Calculated properties

crystal, symmetry, system, theory, remark, result
WMo10, #12, "(100) slab, film 14.3 angstroms in thickness", r²SCAN, -, average nearest-neighbor distance ⟨dNN⟩ 2.670 Å; slab thickness between the outermost nuclei 13.63 Å; minimum interatomic distance 2.569 Å
Sr2SnI6, R-3m, "In substituting for Sn, 1 in 4", r²SCAN+D3(BJ), -, a-axis lattice constant 4.666 Å; c 63.18 Å; ⟨d⟩ from the doped site to its 6 NNs 3.170 Å; volume change per atom -0.365 %
Pt2SnSb3, #6, "neutral Pt vacancy (next to 4 Sb and 2 Sn), supercell size: 24 atoms", HSE06, -, DOS within ~0.4 eV of EF 0.287 states/eV per atom
Mg7Au, #225, "neutral N interstitial defect, Au-rich case, periodic cell with 64 atoms", HSE06, doubtful: it includes the strain energy of another functional's geometry, formation enthalpy -1.1 eV
W3Ta2MoAl2, #6, -, HSE06, "doubtful: the average over energy may be far from the value at the Fermi level itself, and can even change the other way", DOS within ~0.4 eV of EF 0.448 states/eV per atom
PbHfO3, #11, "(010) slab, film 6.9 angstroms in thickness", LAK, doubtful: it includes the strain energy of another functional's geometry, E_surf 0.8 J/m²
orthorhombic LaYO3, -, -, HSE06, -, theoretical largest gap near EF 6.330 eV; theoretical energy gap between occupied and unoccupied states 6.330 eV
MgNi4As2, #136, "neutral As vacancy, 28-atom supercell, elemental reference states", r²SCAN, -, formation enthalpy 1.9 eV
Ca2Y4HfTiP8, #12, -, HSE06, doubtful: it includes the strain energy of another functional's geometry, formation energy from the elements -1.5 eV atom⁻¹
CoAg2Cu, #156, -, SOGGA, -, DOS within ~0.4 eV of EF 0.618 states/eV per atom; spin polarization around the Fermi energy -50.94 %; largest on-site spin moment 1.785 μ_B
SrCoAsO6, P312, "neutral Co interstitial, 27-atom cell, from the pure elements", r²SCAN+rVV10, -, formation enthalpy -4.4 eV
Ti2CoZn, #123, -, PBEsol, -, volume per atom 14 Å3/atom